PET-OMat-S (machine-learned potential) gives ilmenite-type MnNiO$_{3}$(0001) [R-3] (4.6 Å thick) (remark: not the ground state) a surface energy of 0.87 J/m².

PBEsol predicts that phosphorus substituting for silicon (next to 4 Si) in ordered Si$_{0.5}$Sn$_{0.5}$ [P3m1] (1 of 12 replaced) has a substitution energy of 0.22 eV.

PBE gives Fe$_{6}$AlAsN$_{2}$(100) [I-42m] (10.4 Å thick) a surface energy of 1.71 J/m².

PBEsol gives a two-dimensional structure of α-SnO (2L) an ionization potential of 4.59 eV. When SnO (P4/nmm) is measured, the ionisation energy is 4.65 eV (film, p-type, measured in air, photoelectron spectroscopy in air).

revPBE predicts that a neutral Sn vacancy in Ag6InSn [Pmm2] (32-atom cell, from the pure elements) (remark: doubtful: it includes the strain energy of another functional's geometry) has a formation energy of -0.74 eV.

r2SCAN gives chlorine substituting for carbon (site 1 of 2) in ε-Fe2N-type W$_{2}$C (1 of 9 replaced) a density of states within about 0.4 eV of the Fermi level of 0.518 states/eV per atom.

PBEsol gives vanadium substituting for niobium in TaNb$_{2}$N$_{3}$ [P-6m2] (1-in-8 doping, with +1.5% equibiaxial strain parallel to (0001)) a substitution energy of 0.52 eV.

LDA (VWN) predicts that NiSi(010) [Pmmn] (8.2 Å thick) (remark: doubtful: it includes the strain energy of another functional's geometry) has a surface energy of 2.02 J/m².